Simulation summary

Task: estimate the rev-vdW-DF2 result for ScI2 on the Sc/Si-terminated ScSi(010) surface (c < a < b setting).
Answer: minimum bond length from adsorbed-species scandium to surface silicon 2.61 angstrom, shortest Sc_ads–Sc_surf distance 3.39 angstrom, minimum bond length from adsorbed-species iodine to surface scandium 2.95 angstrom and Sc–I bond length in the adsorbate 2.83 angstrom